r2SCAN predicts that orthorhombic Ga3MgY [Cmcm, no. 63] has an Y 4d PDOS at E_F (states/eV/Y atom) of 0.75, a Ga 4s PDOS at E_F (states/eV/Ga atom) of 0.029 and a Ga 4p PDOS at E_F (states/eV/Ga atom) of 0.30.